Calculated properties

With optB88-vdW on rev-vdW-DF2 geometries, we obtain for an ordered monolayer of the thiol C11H24OS (R-SH → RS* + ½ H2, R = 11-hydroxyundecyl) on bare (100)-oriented copper surface (2-molecule cell, 4.51 molecules/nm²) (remark: not checked against measurements; noisy by about 0.05 eV) a substrate workfunction (WF) before SAM deposition of 4.85 eV.